DFT results

| crystal | case | method | remark | result |
|---|---|---|---|---|
| free-standing (010) slab of polar orthorhombic (Pca21) HfO$_2$ with 6 cation layers | P ∥ c, 2 H$_2$O(ads) per face, 26 Å² cell | HSE06 on r2SCAN+rVV10 geometries | not checked against measurements; sensitive to the arrangement of H; the k-mesh can miss a band edge | electron affinity (from the bulk band edge, mean of both faces) 1.88 eV |
| isolated slab with 5 metal-atom layers built from bulk P21/c ZrO$_2$ in the ($\bar{1}$11) orientation | per face and per 44 Å² cell: 1 O exchanged, each for 2 Cl | one-shot HSE06 on r2SCAN+rVV10 orbitals and geometries | not checked against measurements; the k-mesh can miss a band edge | electron affinity (from the bulk band edge, mean of both faces) 3.49 eV |
| isolated slab with 12 metal-atom layers built from bulk P21/c Hf$_{0.5}$Zr$_{0.5}$O$_2$ in the (001) orientation | layered order with Hf and Zr each on every other plane, no surface passivation | r2SCAN+rVV10 | not checked against measurements; the k-mesh can miss a band edge | electron affinity (from the bulk band edge, face with the higher vacuum level) 3.49 eV; electron affinity (from the bulk band edge, face with the lower vacuum level) 3.20 eV |